{"compound": "ScAs", "space_group": "Pm-3m, No. 221", "system": "in the unit cell of ScSb", "method": "rSCAN", "electronic density of states near the Fermi level (within about 0.2 eV) [states/eV per atom]": 0.654}
{"compound": "TiMo2Se6", "space_group": "P3m1, No. 156", "system": "+3.6% [1-100]/[11-20] shear strain", "method": "rev-vdW-DF2", "remark": "doubtful: the average over energy may be far from the value at the Fermi level itself, and can even change the other way", "electronic density of states near the Fermi level (within about 0.2 eV) [states/eV per atom]": 0.192}
{"compound": "VPtTe4", "space_group": "P2/m, No. 10", "method": "DFT-LDA", "electronic density of states near the Fermi level (within about 0.2 eV) [states/eV per atom]": 0.670, "DOS spin polarization near EF [%]": 51.75, "max. atomic spin moment ms [μB]": 1.470}
{"compound": "AuZn2Ge", "space_group": "P4/mmm, No. 123", "method": "HSE", "electronic density of states near the Fermi level (within about 0.2 eV) [states/eV per atom]": 0.261, "mean carrier speed at the Fermi energy [10⁵ m/s]": 12.18}
{"compound": "Zr5NiZn4", "space_group": "P4/mmm, No. 123", "method": "TASK", "remark": "doubtful: the average over energy may be far from the value at the Fermi level itself, and can even change the other way", "electronic density of states near the Fermi level (within about 0.2 eV) [states/eV per atom]": 0.675}
{"compound": "MgScIr4", "space_group": "F-43m, No. 216", "method": "r²SCAN", "electronic density of states near the Fermi level (within about 0.2 eV) [states/eV per atom]": 0.864, "Voigt–Reuss–Hill shear modulus [GPa]": 85.54, "Young's modulus (Voigt–Reuss–Hill average) [GPa]": 227.8, "stiffness matrix element C11 [GPa]": 302.4, "stiffness matrix element C12 [GPa]": 187.1, "stiffness matrix element C44 [GPa]": 111.4}
{"compound": "Zr6ZnBi2", "space_group": "P-62m, No. 189", "method": "SOGGA11", "electronic density of states near the Fermi level (within about 0.2 eV) [states/eV per atom]": 0.638}
{"compound": "CaBi2NbO6", "space_group": "R3, No. 146", "method": "WC", "electronic density of states near the Fermi level (within about 0.2 eV) [states/eV per atom]": 0.222}
{"compound": "MoCu3", "space_group": "Fm-3m, No. 225", "system": "in the unit cell of TiCu3", "method": "vdW-DF2", "electronic density of states near the Fermi level (within about 0.2 eV) [states/eV per atom]": 0.812, "mean carrier speed at the Fermi energy [10⁵ m/s]": 2.522}
{"compound": "AlSb", "space_group": "P63/mmc, No. 194", "method": "HSE", "electronic density of states near the Fermi level (within about 0.2 eV) [states/eV per atom]": 0.300, "mean carrier speed at the Fermi energy [10⁵ m/s]": 8.433}
{"compound": "B11 TiAu", "system": "-1% isotropic strain within the (001) plane", "method": "HSE", "electronic density of states near the Fermi level (within about 0.2 eV) [states/eV per atom]": 0.375, "mean carrier speed at the Fermi energy [10⁵ m/s]": 5.996}
{"compound": "Hf3B2N", "space_group": "P-3m1", "system": "-2.4% uniaxial strain along [0001]", "method": "AM05", "electronic density of states near the Fermi level (within about 0.2 eV) [states/eV per atom]": 0.256}
{"compound": "In5N3As2", "space_group": "R3m", "method": "GGA-PBEsol", "electronic density of states near the Fermi level (within about 0.2 eV) [states/eV per atom]": 0.162}
{"compound": "UCuAs2", "space_group": "P4/nmm, No. 129", "system": "+1% isotropic strain within the (001) plane", "method": "GGA-PBEsol", "electronic density of states near the Fermi level (within about 0.2 eV) [states/eV per atom]": 1.668, "DOS spin polarization near EF [%]": 80.82, "elastic strain energy [meV atom⁻¹]": 1.621, "mean in-plane stress (negative in compression) [GPa]": 1.592}
{"compound": "RuCuAl4", "space_group": "P4/mmm, No. 123", "method": "GGA-PBEsol", "electronic density of states near the Fermi level (within about 0.2 eV) [states/eV per atom]": 0.460}
{"compound": "Ti6Y2N", "space_group": "P-3m1, No. 164", "system": "in the unit cell of Ti6In2N", "method": "HSE", "remark": "doubtful: the average over energy may be far from the value at the Fermi level itself, and can even change the other way", "electronic density of states near the Fermi level (within about 0.2 eV) [states/eV per atom]": 0.634}